Simulation summary

MnGa14AlO24 (P1, #1) was studied in r2SCAN, where its formation energy per atom equals -2.15 eV atom⁻¹. Within r2SCAN, ScRh4Cd3 (I4/mmm, #139) is found to have a volume per atom of 16.2 Å³ per atom. La3SbSe6 (Cmc21) was studied in r²SCAN+rVV10, where its formation energy per atom equals -1.78 eV atom⁻¹. Within vdW-DF-cx, Bi4GeS7 (P-3m1, #164) is found to have a formation energy per atom of -0.38 eV atom⁻¹.